First-principles data

Task: estimate the WC result for Li2YLuS4 (I-4m2).
Answer: calculated minimum direct band gap 1.698 eV